Computed values

AlBN2 in Pm, -1.5% biaxial strain in the (100) plane by HSE06 hybrid DFT -> calculated band gap 2.62 eV
MgCdSeS in P1 by HSE06 hybrid DFT -> calculated band gap 2.42 eV